Interstitial Ne in Co8Ga in I4/mmm was studied in r²SCAN, where its volume that one added Ne atom takes up equals 19.4 Å³ and its change of the cell's net moment with one Ne atom added equals 1.03 μB.
A Ne interstitial in tetragonal Fe2GeSi in P4/mmm, tetragonal was studied in r²SCAN (remark: with one Fe atom pushed out of its site), where its volume that one added Ne atom takes up equals 67.8 Å³.
Within r²SCAN, a Ne interstitial in orthorhombic ScSi3 in Cmcm, orthorhombic is found to have a volume that one added Ne atom takes up of 21.3 Å³ and a change of the cell's net moment with one Ne atom added of 0.00 μB.
Interstitial Ne in monoclinic CoGe in C2/m was studied in r²SCAN (remark: with one Co atom pushed out of its site), where its volume that one added Ne atom takes up equals 17.3 Å³.
A Ne interstitial in triclinic Ni7PtSi8 in P-1, triclinic was studied in r²SCAN, where its volume that one added Ne atom takes up equals 18.6 Å³ and its change of the cell's net moment with one Ne atom added equals 0.00 μB.